First-principles data

At the r²SCAN+rVV10 level, PdTeSe (space group No. 156) shows a density of states within about 0.4 eV of the Fermi level of 0.406 states/eV per atom.
According to PBE+D3(BJ), an isolated sheet of TiSTe (space group No. 156) (2L) has a mean distance to the nearest neighbour of 2.523 Å, a height between the outermost atoms of 9.310 Å and a mean spacing of the layers of 6.144 Å.
At the DFT-LDA level, a neutral vacancy on the Cr sublattice in MoCrS2Se2 (space group No. 156) (calculated in a cell of 24 atoms) (remark: doubtful) shows a net spin moment of the cell of 1.932 μB.
At the PBE+D3(BJ) level, neutral interstitial S in NbMo3S8 (space group No. 187) (relative to the pure elements, supercell of 36 atoms) shows a formation energy of 1.8 eV.
According to DFT-LDA, a Pb dopant on a Ga site in IGZO (space group No. 160) (site fraction 1/4) has a calculated widest gap near the Fermi level of 0.440 eV and a calculated gap between filled and empty levels of 0.000 eV. In experiments on undoped InGaZnO4 (R-3m), the band gap is 3.5 eV (single crystal).
According to GGA-PBEsol, TiIrSi (space group No. 62) has a density of states within about 0.4 eV of the Fermi level of 0.640 states/eV per atom.
According to PBEsol+D3(BJ), neutral interstitial O in SnSiO4 (space group No. 20) (relative to the pure elements, supercell of 24 atoms) (remark: doubtful: it includes the strain energy of another functional's geometry) has a formation energy of 1.3 eV.
According to rVV10, AlBN2 (space group Amm2) (remark: doubtful: the cell and its end members may not have kept one structure) has an energy of mixing from BN and AlN in the P-6m2 structure of 200.9 meV/atom.
At the GGA-PBEsol level, Sb4Se3Te3 (010) (space group No. 12) (slab thickness = 6.2 Å) shows an ionization energy of 4.8 eV.
At the GGA-PBEsol level, MnFeNi (11-20) (space group No. 156) (slab thickness = 3.6 Å) (remark: doubtful) shows a mean distance to the nearest neighbour of 2.235 Å, a distance between the film's outermost nuclei of 2.310 Å and a shortest distance between two atoms of 2.122 Å.
According to DFT-LDA, CsMn2P2 (101) (space group No. 139) (slab thickness = 3.6 Å) has a magnetic moment of 1.3 μB per atom.
At the GGA-PBEsol level, NbWC2 (110) (space group No. 123) (slab thickness = 4.4 Å) shows a surface energy of 1.6 J/m².